Calculated properties

With HSE06@PBE, we obtain for the (0001) face of low quartz (SiO<sub>2</sub>) (d<sub>slab</sub> = 14.7 Å) a theoretical VBM–CBM gap of 5.50 eV. Experiment gives bulk SiO2 (quartz, P3121) a band gap of 9.0 eV (approximate).